Computed values

At the r2SCAN, for the best-conducting or the mean polarisation level, Mg8Ti4O7N5 (space group C2/m) shows a lowest plasmon energy ħω_p (highest-conductivity or averaged polarization) of 1.77 eV.
At the r2SCAN, for the best-conducting or the mean polarisation level, HfNb2Te9 (space group P21/m) (wavelength: 633, thickness: 10) (remark: above a zero of ε1 at 2.02 eV that is too damped to count) shows a lowest plasmon energy ħω_p (highest-conductivity or averaged polarization) of 18.09 eV.